First-principles data

PET-MAD-S 1.6 (machine-learned potential) run on (112̄0) zinc germanium nitride surface (space group R3m), 6.4 Å film finished: surface formation energy = 1.37 J m-2
DFT-HSE06 run on TiV₃O₈ (space group P2/m), substitutional scandium on the vanadium site (Sc_V) (site 2 of 2), 16.7% Sc finished: net spin magnetic moment per cell = 4 μB, max. atomic spin moment ms = 1.061 μB